Computed values

Crystal	Space group	System	Theory	Remark	Formation energy per atom [eV per atom]	experiment
PbCd₂S₃	Cmmm, #65	-	SevenNet-l3i5 (machine-learned potential)	-	-0.3	-
zinc metastannate	Pnma, #62	-	MACE-MPA-0 (machine-learned potential)	-	-1.6	-
rutile molybdenum dioxide	P4₂/mnm, #136	rutile-type starting structure	DFT-PBE	-	-1.8	formation enthalpy = -1.879 eV/atom (tetragonal, TiO2 type, 298 K)
ScInN₂	C2/m, #12	-	SevenNet-0 (machine-learned potential)	-	-0.8	-
V₄Cu₂C	Fd-3m, #227	-	DFT-PBE	-	-0.1	-
HfZrTi₂Si₄	Pmmm, #47	-	PBE+rVV10L	doubtful: it includes the strain energy of another functional's geometry	-0.5	-
HZO	Cmmm, #65	-	SevenNet-0 (machine-learned potential)	-	-3.5	-
Cd6S3SeTe2	P3m1	-	PET-OMat-S (machine-learned potential)	-	-0.5	-
NiFe	Pm-3m, #221	-	PW91	doubtful: it includes the strain energy of another functional's geometry	0.1	-
RuZrN₂	P-6m2, #187	-	PET-OMat-S (machine-learned potential)	-	-0.2	-
Pd₂InSn	P4/mmm, #123	-	DFT-PBEsol	-	-0.5	-
Ta₃NbCN₃	Cm, #8	-	DFT-PBEsol	-	-0.7	-
wurtzite-derived zinc silicon nitride	-	-	PBE+D3	doubtful: it includes the strain energy of another functional's geometry	-0.9	-
LaInGe	P-6m2, #187	-	PET-OMat-S (machine-learned potential)	-	-0.6	-
Zr₂Nb₃CN₄	Immm, #71	-	optB88-vdW	doubtful: it includes the strain energy of another functional's geometry	-1.3	-
HS	P6₃mc, #186	-	r2SCAN+rVV10	-	0.3	-
Ir₂GaPb	P-6m2, #187	-	DFT (r2SCAN)	doubtful: it includes the strain energy of another functional's geometry	0.0	-
ZrVSi₂	P2₁/m, #11	-	RPBE	doubtful: it includes the strain energy of another functional's geometry	-0.5	-
NbSSe	R3m, #160	-	PET-MAD-S 1.6 (machine-learned potential)	doubtful: it includes the strain energy of another functional's geometry	-1.1	-
TiWNbCo₉	P4mm, #99	-	MACE-MPA-0 (machine-learned potential)	-	-0.2	-
Sn3Si4Ge7	R3m	R3m order with 43% unlike pairs	DFT-PBEsol	-	0.1	-
SrNi₂Ge₂	I4/mmm, #139	-	DFT-PBE	doubtful: it includes the strain energy of another functional's geometry	-0.5	-
Y₃Sc₂AlN₆	P3m1, #156	ordered P3m1 structure with 21% unlike-atom pairs	DFT-PBE	-	-1.6	-
TiSi4C5	P3m1	-	SCAN	doubtful: it includes the strain energy of another functional's geometry	-0.3	-